| Crystal | Symmetry | Method | Remark | Mixing enthalpy with respect to P21 GeSiN2O and P21 GeTiN2O [meV/atom] |
|---|---|---|---|---|
| Ge2TiSiN4O2 | P1 | HSEsol | doubtful: it includes the strain energy of another functional's geometry | 17.84 |